| Formula | Space group | Case | Functional | E$_{f}$ [eV] |
|---|---|---|---|---|
| In$_{3}$GaN$_{2}$As$_{2}$ | Amm2 | neutral missing arsenic atom, 32-atom cell, from the pure elements | r²SCAN | 0.72 |
| ordered Sn$_{0.125}$Ge$_{0.25}$Si$_{0.625}$ | I$\bar{4}$2m | neutral silicon-on-germanium antisite defect, 32-atom cell, from the pure elements | MACE-MPA-0 (machine-learned potential) | -0.02 |
| ordered Si$_{0.5}$Sn$_{0.375}$Ge$_{0.125}$ | P$\bar{4}$3m | neutral hydrogen interstitial, 32-atom cell, from the pure elements | r²SCAN | 1.43 |
| ordered Zr$_{0.25}$Ti$_{0.75}$Au | P4mm | neutral missing titanium atom (next to 6 Au, 6 Ti and 2 Zr), 32-atom cell, from the pure elements | GGA-PBEsol | 2.81 |